DFT results

Crystal & Symmetry & Case & Theory & Result & experiment \\
\hline
AgLi$_3$Cl$_4$ & I$\bar{4}$2m, #121 & - & PBEsol & elastic constant C33 30.88 GPa; elastic constant C44 9.91 GPa; Poisson's ratio (Hill average) 0.389; longitudinal speed of sound in a polycrystal 3.703 km/s; transverse speed of sound in a polycrystal 1.581 km/s; elastic Debye temperature 191.9 K & - \\
In$_5$AuY & P4/mmm, #123 & - & PBEsol & elastic constant C33 84.21 GPa; elastic constant C44 13.01 GPa; Poisson's ratio (Hill average) 0.386; longitudinal speed of sound in a polycrystal 3.217 km/s; transverse speed of sound in a polycrystal 1.387 km/s; elastic Debye temperature 162.2 K & - \\
BaRuCoAs2 & I-4m2 & - & HSE06 & elastic constant C33 110.3 GPa; elastic constant C44 40.73 GPa; Poisson's ratio (Hill average) 0.254; longitudinal speed of sound in a polycrystal 4.601 km/s; transverse speed of sound in a polycrystal 2.642 km/s; elastic Debye temperature 320.9 K & - \\
SnSi5 & I-4m2 & - & PBEsol & elastic constant C33 132.9 GPa; elastic constant C44 60.49 GPa; Poisson's ratio (Hill average) 0.243; Vickers hardness (empirical estimate) 7.624 GPa; longitudinal speed of sound in a polycrystal 6.774 km/s; transverse speed of sound in a polycrystal 3.947 km/s & - \\
Al$_6$AgIrTi & P4mm, #99 & - & PBEsol & elastic constant C33 172.2 GPa; elastic constant C44 56.87 GPa; Poisson's ratio (Hill average) 0.284; longitudinal speed of sound in a polycrystal 5.749 km/s; transverse speed of sound in a polycrystal 3.156 km/s; elastic Debye temperature 398.6 K & - \\
HfY$_2$N$_3$ & P$\bar{3}$m1, #164 & - & PBEsol & elastic constant C33 396.7 GPa; elastic constant C44 160.1 GPa; Drude plasma energy (mean over directions) 5.259 eV; Drude plasma energy (in the basal plane) 5.492 eV; Drude plasma energy (along c) 4.758 eV; resistivity times mean free path, ρλ (mean over directions) 15.74 10⁻¹⁶ Ω m² & - \\
Rh$_2$MgO$_6$ & P$\bar{3}$1m, #162 & - & r2SCAN & elastic constant C33 151.0 GPa; elastic constant C44 80.02 GPa; Poisson's ratio (Hill average) 0.284; longitudinal speed of sound in a polycrystal 6.288 km/s; transverse speed of sound in a polycrystal 3.453 km/s; elastic Debye temperature 521.7 K & - \\
TlAgGeF$_6$ & P312, #149 & - & PBEsol & elastic constant C33 22.17 GPa; elastic constant C44 9.17 GPa; Poisson's ratio (Hill average) 0.396; longitudinal speed of sound in a polycrystal 2.572 km/s; transverse speed of sound in a polycrystal 1.069 km/s; elastic Debye temperature 137.6 K & - \\
Cu$_3$IrPt$_2$ & P4/mmm, #123 & - & PBEsol & elastic constant C33 258.6 GPa; elastic constant C44 103.2 GPa; Drude plasma energy (mean over directions) 6.106 eV; Drude plasma energy (in the basal plane) 6.625 eV; Drude plasma energy (along c) 4.908 eV; resistivity times mean free path, ρλ (mean over directions) 6.316 10⁻¹⁶ Ω m² & - \\
Pt3CuAl2 & P3m1 & - & PBEsol & elastic constant C33 326.0 GPa; elastic constant C44 36.91 GPa; Poisson's ratio (Hill average) 0.368; longitudinal speed of sound in a polycrystal 4.323 km/s; transverse speed of sound in a polycrystal 1.976 km/s; elastic Debye temperature 272.0 K & - \\
Zn$_2$InTi$_3$ & P4/mmm, #123 & - & PBEsol & elastic constant C33 163.8 GPa; elastic constant C44 95.31 GPa; Drude plasma energy (mean over directions) 3.869 eV; Drude plasma energy (in the basal plane) 4.212 eV; Drude plasma energy (along c) 3.071 eV; resistivity times mean free path, ρλ (mean over directions) 10.80 10⁻¹⁶ Ω m² & - \\
VW$_5$N$_6$ & P$\bar{6}$m2, #187 & - & PBEsol & elastic constant C33 768.0 GPa; elastic constant C44 140.1 GPa; Poisson's ratio (Hill average) 0.290; longitudinal speed of sound in a polycrystal 6.621 km/s; transverse speed of sound in a polycrystal 3.600 km/s; elastic Debye temperature 558.9 K & - \\
CuIrSr$_2$C & P4/mmm, #123 & - & PBEsol & elastic constant C33 379.3 GPa; elastic constant C44 15.76 GPa; Drude plasma energy (mean over directions) 4.242 eV; Drude plasma energy (in the basal plane) 2.209 eV; Drude plasma energy (along c) 6.651 eV; resistivity times mean free path, ρλ (mean over directions) 18.65 10⁻¹⁶ Ω m² & - \\
InZn$_2$Ca & P4/mmm, #123 & - & PBEsol & elastic constant C33 73.04 GPa; elastic constant C44 34.43 GPa; Drude plasma energy (mean over directions) 7.516 eV; Drude plasma energy (in the basal plane) 6.980 eV; Drude plasma energy (along c) 8.486 eV; resistivity times mean free path, ρλ (mean over directions) 8.354 10⁻¹⁶ Ω m² & - \\
YInO$_2$ & P6$_3$/mmc, #194 & - & PBEsol & elastic constant C33 259.5 GPa; elastic constant C44 25.10 GPa; Poisson's ratio (Hill average) 0.349; longitudinal speed of sound in a polycrystal 5.206 km/s; transverse speed of sound in a polycrystal 2.504 km/s; elastic Debye temperature 328.9 K & - \\
LiAgGa2Se4 & I-42m & - & PBEsol & elastic constant C33 67.84 GPa; elastic constant C44 20.29 GPa; Poisson's ratio (Hill average) 0.335; longitudinal speed of sound in a polycrystal 3.812 km/s; transverse speed of sound in a polycrystal 1.901 km/s; elastic Debye temperature 221.8 K & - \\
WNi6Sn & P4/mmm & - & PBEsol & elastic constant C33 288.7 GPa; elastic constant C44 92.92 GPa; Poisson's ratio (Hill average) 0.329; longitudinal speed of sound in a polycrystal 5.404 km/s; transverse speed of sound in a polycrystal 2.729 km/s; elastic Debye temperature 397.7 K & - \\
HfMoNi6 & P-6m2 & - & PBEsol & elastic constant C33 395.1 GPa; elastic constant C44 71.21 GPa; Poisson's ratio (Hill average) 0.321; longitudinal speed of sound in a polycrystal 5.687 km/s; transverse speed of sound in a polycrystal 2.920 km/s; elastic Debye temperature 426.1 K & - \\
zirconium oxide & P4$_2$/nmc, #137 & at 10 GPa & r2SCAN & elastic constant C33 401.9 GPa; elastic constant C44 57.79 GPa; Poisson's ratio (Hill average) 0.315; longitudinal speed of sound in a polycrystal 7.742 km/s; transverse speed of sound in a polycrystal 4.027 km/s; elastic Debye temperature 607.3 K & ZrO2 (P42/nmc) at ambient pressure: Poisson's ratio = 0.31 (298 K, partially stabilised with 3 mol% Y2O3); ZrO2 (phase not stated) at ambient pressure: longitudinal speed of sound = 7020 m/s (ceramic, sample density 5.70 g/cm3), transverse speed of sound = 3660 m/s (ceramic, sample density 5.70 g/cm3) \\
TiHf$_3$C$_2$N$_2$ & P4/mmm, #123 & - & PBEsol & elastic constant C33 552.5 GPa; elastic constant C44 174.2 GPa; Poisson's ratio (Hill average) 0.205; longitudinal speed of sound in a polycrystal 6.730 km/s; transverse speed of sound in a polycrystal 4.100 km/s; elastic Debye temperature 600.5 K & - \\
RhMn$_5$ & P$\bar{6}$2m, #189 & - & PBEsol & elastic constant C33 583.4 GPa; elastic constant C44 156.5 GPa; Poisson's ratio (Hill average) 0.289; longitudinal speed of sound in a polycrystal 7.303 km/s; transverse speed of sound in a polycrystal 3.979 km/s; elastic Debye temperature 596.5 K & - \\
TlNi$_6$Ta & P4/mmm, #123 & - & PBEsol & elastic constant C33 286.1 GPa; elastic constant C44 109.0 GPa; Poisson's ratio (Hill average) 0.298; longitudinal speed of sound in a polycrystal 5.149 km/s; transverse speed of sound in a polycrystal 2.761 km/s; elastic Debye temperature 396.7 K & - \\
SrSbAsO$_6$ & P312, #149 & - & optPBE-vdW & elastic constant C33 116.4 GPa; elastic constant C44 43.01 GPa; Poisson's ratio (Hill average) 0.284; longitudinal speed of sound in a polycrystal 5.826 km/s; transverse speed of sound in a polycrystal 3.200 km/s; elastic Debye temperature 440.4 K & - \\
Sc$_3$YC$_2$Se$_2$ & P3m1, #156 & - & PBEsol & elastic constant C33 240.4 GPa; elastic constant C44 87.67 GPa; Poisson's ratio (Hill average) 0.220; longitudinal speed of sound in a polycrystal 6.729 km/s; transverse speed of sound in a polycrystal 4.030 km/s; elastic Debye temperature 518.4 K & - \\
InCdRbCl$_6$ & P312, #149 & - & PBEsol & elastic constant C33 15.33 GPa; elastic constant C44 6.51 GPa; Poisson's ratio (Hill average) 0.327; longitudinal speed of sound in a polycrystal 2.819 km/s; transverse speed of sound in a polycrystal 1.430 km/s; elastic Debye temperature 151.9 K & - \\
Ga$_2$Mg$_2$BaLi$_2$ & R$\bar{3}$m, #166 & - & PBEsol & elastic constant C33 65.72 GPa; elastic constant C44 14.11 GPa; Poisson's ratio (Hill average) 0.265; longitudinal speed of sound in a polycrystal 4.014 km/s; transverse speed of sound in a polycrystal 2.271 km/s; elastic Debye temperature 262.2 K & - \\
LaAuIn5 & P4/mmm & - & PBEsol & elastic constant C33 99.37 GPa; elastic constant C44 21.32 GPa; Poisson's ratio (Hill average) 0.322; longitudinal speed of sound in a polycrystal 3.384 km/s; transverse speed of sound in a polycrystal 1.733 km/s; elastic Debye temperature 198.2 K & - \\
ZrY$_2$C$_3$ & I4/mmm, #139 & - & PBEsol & elastic constant C33 301.2 GPa; elastic constant C44 81.94 GPa; Poisson's ratio (Hill average) 0.258; longitudinal speed of sound in a polycrystal 6.938 km/s; transverse speed of sound in a polycrystal 3.962 km/s; elastic Debye temperature 535.1 K & - \\
GaV$_4$C$_2$P & P$\bar{6}$m2, #187 & - & PBEsol & elastic constant C33 350.2 GPa; elastic constant C44 184.4 GPa; Poisson's ratio (Hill average) 0.223; longitudinal speed of sound in a polycrystal 8.099 km/s; transverse speed of sound in a polycrystal 4.834 km/s; elastic Debye temperature 712.0 K & - \\
Zn$_5$BeS$_3$Te$_3$ & P3m1, #156 & - & PBEsol & elastic constant C33 130.9 GPa; elastic constant C44 23.45 GPa; Poisson's ratio (Hill average) 0.295; longitudinal speed of sound in a polycrystal 4.499 km/s; transverse speed of sound in a polycrystal 2.426 km/s; elastic Debye temperature 285.7 K & - \\
CoHf$_5$ & P4/mmm, #123 & - & HISS & elastic constant C33 154.3 GPa; elastic constant C44 83.01 GPa; Poisson's ratio (Hill average) 0.301; longitudinal speed of sound in a polycrystal 3.898 km/s; transverse speed of sound in a polycrystal 2.079 km/s; elastic Debye temperature 253.6 K & - \\
Co$_6$MoTa & P4/mmm, #123 & - & PBEsol & elastic constant C33 440.0 GPa; elastic constant C44 194.0 GPa; Poisson's ratio (Hill average) 0.263; longitudinal speed of sound in a polycrystal 6.551 km/s; transverse speed of sound in a polycrystal 3.715 km/s; elastic Debye temperature 547.5 K & - \\